## magnesium oxide (MgO2) in #58
r²SCAN results
E_f: -1.84 eV atom⁻¹
observed: MgO2 (Pa-3): formation enthalpy -622 kJ/mol (298 K)

## B2CPmPt2 in #139
r²SCAN results
shear modulus of elasticity: 96 GPa
elastic modulus: 249 GPa

## chromium tantalum oxide (CrTaO4) in #13
r²SCAN results
average volume per atom: 10.7 Å^3/atom

## intermetallic InPb3Bi in #8, (111) face
r²SCAN+rVV10 results
surface energy σ: 0.48 J m-2

## cesium iron oxide (CsFeO2) in #227
r²SCAN+U results
mass per unit volume: 4.71 g/cc
energy above the convex hull of competing phases: 23 meV per atom

## PRhTe in #198
r²SCAN results
shear modulus of elasticity: 94 GPa
elastic modulus: 231 GPa

## 3R-AgCoO2
r²SCAN+U results
bulk modulus K: 188 GPa

## ilmenite-type O3SnTi in #148
G₀W₀@r²SCAN, before the exciton results
calculated QP gap E_g (G₀W₀, no e–h interaction): 2.85 eV